First-principles data

Within DFT-HSE06, VPd$_5$Te (space group P4/mmm) (+0.75% axial strain in the [001] direction) is found to have a magnetic moment of 0.00 μB/atom.
Ge2Ga2Te5 (space group P-3m1) (+1% biaxial strain in the (0001) plane, other dimensions held) was studied in r2SCAN+rVV10 (remark: doubtful), where its E$_{strain}$ equals 1.654 meV atom⁻¹.